Calculated properties

crystal  system  theory  remark  adsorption energy, negative when adsorption is favourable [eV]
SiH(NMe2)3 adsorbed on TiN(111), with a full layer of O in the places of the next N  coverage 1.08 per nm², intact  vdW-DF2  not checked against measurements; an idealized termination; at best metastable, as a reacted form is lower in r2SCAN+rVV10; a bond of the surface opens  -1.81
TaF5 on bare alpha-Al2O3(0001)  coverage 0.73 per nm², intact  rev-vdW-DF2//r2SCAN+rVV10  not checked against measurements; counts from the monomer, though the vapour can be largely dimers  -4.03
H2S/h-BN (freestanding monolayer)  coverage 0.74 per nm², intact  rev-vdW-DF2//r2SCAN+rVV10  not checked against measurements  -0.17
acetic acid adsorbed on 4H-SiC(0001), with one H on each top Si atom  coverage 1.02 per nm², intact  rev-vdW-DF2//r2SCAN+rVV10  not checked against measurements  -0.21